HfO2: monoclinic HfO2 with 2 N and 1 Si added, and 1 Hf and 1 O removed, structure 1bfe57 was studied in PBEsol, where its total energy change from the initial state equals -0.65 eV.
Within r2SCAN, Si: silicon with 2 Cu and 1 Si added, structure a84162 is found to have a total energy change from the initial state of -1.16 eV.